Calculated properties

hexagonal Al2Zr (No. 194)
functional: r²SCAN
unscreened plasma energy of free electrons: 1.82 eV
least unscreened plasma energy over polarisations: 1.72 eV
lowest plasmon: 16.47 eV
sunlight absorbed by an opaque piece: 42 %
daylight through a 10 nm film: 17 %
width of hyperbolic range: 0.00 eV

Ba2Mg2Al15 (R-3m)
functional: r²SCAN
formation energy: -0.12 eV per atom

triclinic C8H18Cu3N12O6S2 (No. 2)
functional: r2SCAN+rVV10
elastic constant (C44): 6.9 GPa
elastic constant (C55): 6.6 GPa
elastic constant (C66): 5.7 GPa
elastic constant (C14): 1.1 GPa
elastic constant (C15): 1.7 GPa
elastic constant (C16): 1.4 GPa

monoclinic Li3KO2 (No. 14)
functional: r²SCAN
r2SCAN gap without the coupling: 3.92 eV

orthorhombic WTi (No. 38)
functional: r²SCAN
elastic constant (C11): 305 GPa
elastic constant (C12): 161 GPa
elastic constant (C13): 153 GPa
elastic constant (C22): 297 GPa
elastic constant (C23): 154 GPa
elastic constant (C33): 301 GPa

cubic RhMnTe (No. 216)
functional: r²SCAN
shear modulus: 29.9 GPa
Young's modulus: 82.6 GPa
Poisson ratio: 0.38
density: 8.20 g/cm³
hydrostatic bulk modulus: 115 GPa
universal anisotropy index: 0.16

Th6Mn23-type Fe23Y6
functional: r²SCAN
colour CIELAB (L*): 77
colour CIELAB (a*): 1
colour CIELAB (b*): 0.00
colour CIELAB (C*): 1

orthorhombic ZnRhMg (No. 38)
functional: r²SCAN
shear modulus: 58.5 GPa
Young's modulus: 151 GPa
Poisson ratio: 0.29
density: 7.31 g/cm³
hydrostatic bulk modulus: 122 GPa
universal anisotropy index: 0.61

cubic Zn4P6N12S (No. 217)
functional: r²SCAN
electron density of states mass: 0.83 m_e
effective density of conduction states at 300 K: 1.9e+19 per cm³
distance to the next conduction band: 0.28 eV
hole mass: 2.8 m_e
hole density of states mass: 9.0 m_e
effective density of valence states at 300 K: 6.8e+20 per cm³

monoclinic Cu3SrBa2F14 (No. 15)
functional: r²SCAN
formation energy: -2.92 eV per atom

Cs2Te2O5 (Pbca)
functional: HSE06
computed band gap: 3.83 eV

cubic EuFrF3 (No. 221)
functional: r²SCAN
electrons per atom (filled shells, Eu 5d): 0.7
band centre from the Fermi level (filled shells, Eu 5d): -8.22 eV
electrons per atom (filled shells, Eu 4f): 6.9
band centre from the Fermi level (filled shells, Eu 4f): -0.15 eV
electrons per atom (filled shells, F 2p): 5.6
band centre from the Fermi level (filled shells, F 2p): -7.49 eV